zinc-blende CdTe, hafnium substitutional on cadmium, charge +2, atom: Te with 1 Hf at 2.75 Å and 3 Cd at 2.98 to 2.99 Å, 2.8 Å from the defect | PBEsol ΔSCF on r2SCAN geometries (remark: such values missed their lab check, which had only other elements) | binding-energy shift of the Te 3d photoemission peak from its position in the defect-free material 0.72 eV